First-principles data

1. α-Al$_{2}$O$_{3}$, germanium-on-aluminum substitution adjacent to a magnesium-on-aluminum substitution, in its lowest form at each charge: r²SCAN (remark: not checked against measurements) lowest eigenvalue of the elastic dipole tensor in charge state 0 (positive for lattice expansion) 7.4 eV, middle principal value of the elastic dipole tensor P$_{ij}$ at q = 0 (positive = expands the crystal) 9.0 eV, highest principal component of the elastic dipole tensor, P$_{max}$ (charge state 0, positive for expansion of the host) 9.0 eV
2. 2H-AlN, beryllium-on-aluminum substitution adjacent to a nitrogen vacancy, in its lowest form at each charge: DD-r²SCAN (remark: not checked against measurements) lowest eigenvalue of the elastic dipole tensor in charge state 0 (positive for lattice expansion) -9.3 eV, middle principal value of the elastic dipole tensor P$_{ij}$ at q = 0 (positive = expands the crystal) -9.2 eV, highest principal component of the elastic dipole tensor, P$_{max}$ (charge state 0, positive for expansion of the host) -0.6 eV
3. 4H-SiC, chlorine-on-carbon substitution adjacent to a phosphorus-on-carbon substitution, in its lowest form at each charge: r²SCAN (remark: the pair may not be bound; not checked against measurements) lowest eigenvalue of the elastic dipole tensor in charge state +1, with the Fermi level at the VBM (positive for lattice expansion) 33.7 eV, elastic dipole P$_{mid}$ (intermediate eigenvalue, positive for outward expansion of the crystal), charge +1, E$_{F}$ = VBM 34.2 eV, P$_{1}$ in the +1 charge state for E$_{F}$ = E$_{v}$ (elastic dipole principal values ordered P$_{1}$ ≥ P$_{2}$ ≥ P$_{3}$, positive for dilatation of the crystal) 40.0 eV
4. HfO$_{2}$ in Pca2$_{1}$, yttrium-on-hafnium substitution adjacent to an yttrium-on-hafnium substitution, in its lowest form at each charge: r²SCAN (remark: the pair may not be bound; not checked against measurements) lowest eigenvalue of the elastic dipole tensor in charge state -2, with the Fermi level at the VBM (positive for lattice expansion) 15.7 eV, elastic dipole P$_{mid}$ (intermediate eigenvalue, positive for outward expansion of the crystal), charge -2, E$_{F}$ = VBM 21.1 eV, P$_{1}$ in the -2 charge state for E$_{F}$ = E$_{v}$ (elastic dipole principal values ordered P$_{1}$ ≥ P$_{2}$ ≥ P$_{3}$, positive for dilatation of the crystal) 28.4 eV
5. alpha-quartz SiO$_{2}$, gallium-on-silicon substitution adjacent to a magnesium-on-silicon substitution, in its lowest form at each charge: HSE (remark: depends on the cell's size; not checked against measurements) lowest eigenvalue of the elastic dipole tensor in charge state -1, with the Fermi level at the VBM (positive for lattice expansion) -7.4 eV, elastic dipole P$_{mid}$ (intermediate eigenvalue, positive for outward expansion of the crystal), charge -1, E$_{F}$ = VBM 11.0 eV, P$_{1}$ in the -1 charge state for E$_{F}$ = E$_{v}$ (elastic dipole principal values ordered P$_{1}$ ≥ P$_{2}$ ≥ P$_{3}$, positive for dilatation of the crystal) 16.8 eV